Heusler InAu₂Zr, platinum incorporated on the gold sublattice (Pt_{Au}), 1 in 16
functional: DFT (r2SCAN)
near-Fermi-level density of states (DOS, window half-width ≈ 0.4 eV): 0.300 states/eV per atom

AgPd₂V in P4/mmm, copper incorporated on the palladium sublattice (Cu_{Pd}), 1 in 16
functional: DFT-PBEsol
near-Fermi-level density of states (DOS, window half-width ≈ 0.4 eV): 0.834 states/eV per atom

Pt₂Si₃ in P6₃/mmc, rhenium incorporated on the platinum sublattice (Re_{Pt}), 25% Re
functional: hybrid DFT (HSE06)
near-Fermi-level density of states (DOS, window half-width ≈ 0.4 eV): 0.324 states/eV per atom

Al₃N₂P in I4̄m2, germanium incorporated on the phosphorus sublattice (Ge_{P}), 1 in 9
functional: DFT-PBEsol
near-Fermi-level density of states (DOS, window half-width ≈ 0.4 eV): 0.100 states/eV per atom